Simulation summary

At the r2SCAN meta-GGA level, TcTiCa2O6 (P21/c) shows a density of 4.69 g/cm^3, a ΔE vs. competing phases of 2 meV per atom and a cohesive energy E_c of 6.15 eV atom⁻¹.

According to r2SCAN meta-GGA, AlSi3C3N(0001) (R3m) (remark: may be polar) has a surface energy σ of 3.82 J/m².